First-principles data

compound, space group, system, theory, remark, result
YCoAl2, Cmcm, "(001) facet, 3.5 Å thick film", WC, -, work function 3.41 eV
La4AlSbSe2, P2/m, -, hybrid DFT (HSE06), -, average DOS within approximately ±0.4 eV of the Fermi level 0.362 states/eV per atom
YHg3, P63/mmc, "(0001) facet, 9.7 Å thick film", hybrid DFT (HSE06), doubtful: it includes the strain energy of another functional's geometry, surface energy σ 0.75 J/m^2
GaSn2Sb, I-42d, -, HSEsol, -, average DOS within approximately ±0.2 eV of the Fermi level 0.008 states/eV per atom
CaMgSc2Zn4, R-3m, "neutral Ca-site vacancy, periodic cell with 32 atoms", MS-PBEl, -, average DOS within approximately ±0.4 eV of the Fermi level 0.560 states/eV per atom
CaScZn4, F-43m, "Zr substituting for Sc, 1 in 4", r2SCAN+D3(BJ)+SOC, -, substitution energy 0.56 eV
Y2CN2O2, P-3m1, "Se substituting for N, 1 in 18", DFT (LDA), -, total spin moment per cell 1 μ_B; largest local spin magnetic moment μ_spin 0.229 μ_B
La7Zr, Fm-3m, "substitutional Lu on the La site (next to 12 La), site fraction 1/28", SOGGA11, doubtful: it includes the strain energy of another functional's geometry, substitution energy -0.57 eV
LaGa3Al4O12, Cm, -, DFT (r2SCAN), -, hole effective mass m_h* harmonically averaged over directions 3.201 m_e
CaPd3Au2, P6/mmm, "substitutional Pt on the Pd site, 5.56% Pt-doped", DFT (r2SCAN), -, a-axis lattice constant 5.395 Å; unit-cell parameter c 4.510 Å; average nearest-neighbor distance at the 8-coordinate dopant site 2.720 Å; atomic volume change ΔΩ/Ω_0 0.026 %
TiCu2Al4, R3m, "(11-20) facet, 7.0 Å thick film", SG4, -, work function 3.89 eV
Ni6In2C, Fm-3m, "(111) surface, 13.0 Å film", DFT-PBEsol, -, average DOS within approximately ±0.2 eV of the Fermi level 0.588 states/eV per atom
MgAgSn, I4/mmm, "(110) facet, 9.0 Å thick film", hybrid DFT (HSE06), -, calculated band-gap energy 0.00 eV
MnZrO3, R3c, "neutral He interstitial, 40-atom cell", DFT (r2SCAN), -, calculated largest E_g near the Fermi energy 2.761 eV; calculated ε(lowest unoccupied) − ε(highest occupied) 2.761 eV
ordered MoS0.25Se1.5Te0.25, P3m1, "neutral native Te interstitial, 48-atom host supercell, chemical potentials taken from the elemental phases", SCAN, doubtful: it includes the strain energy of another functional's geometry, E_f 3.18 eV
IrNi5, P-62m, "(10-10) facet, 3.8 Å thick film", DFT (r2SCAN), doubtful, work function 4.32 eV